Calculated properties

Sr2Fr3F7 in I4/mmm | r²SCAN | m_h* (ab plane) 5.9 m_e | c-axis hole mass m_h,c 24 m_e
Li2SrSnBr6 in C2/c | r2SCAN+rVV10 | mean Bader effective charge Q_B of Li 0.90 e | mean Bader effective charge Q_B of Sr 1.59 e | mean Bader effective charge Q_B of Sn 1.21 e | mean Bader effective charge Q_B of Br -0.77 e
BaGe2 (barium digermanide) in P-3m1 | r²SCAN | ħω_p (intraband, unscreened) 1.62 eV | minimum unscreened ħω_p over polarizations 1.04 eV | lowest plasmon frequency 11.07 eV | fraction of incident sunlight absorbed by an opaque specimen 55 % | luminous transmittance T_lum for a 10 nm thin film 26 % | spectral extent of optical hyperbolicity 0.00 eV
Zn2HgRb3F9 in P-3m1 | r²SCAN | average Bader volume per Rb atom 23.2 Å^3 | average Bader volume per Hg atom 17.1 Å^3 | average Bader volume per Zn atom 8.5 Å^3 | average Bader volume per F atom 13.9 Å^3
BaAgScSe3 in Cmcm | r2SCAN+rVV10 | hole effective mass along [100] 0.32 m_e | c-axis hole mass m_h,c 0.85 m_e | hole eff. mass (b direction) 1.4 m_e
Sn2Sr5 in Ibam | r²SCAN | average Bader volume per Sr atom 27.8 Å^3 | average Bader volume per Sn atom 66.3 Å^3
PtMgSbO6 in P-31c | r²SCAN | calculated band gap of the insulating spin channel 3.00 eV
Sn4PtIrBa2 in Amm2 | r²SCAN | Fermi-level density of states 0.41 per eV per atom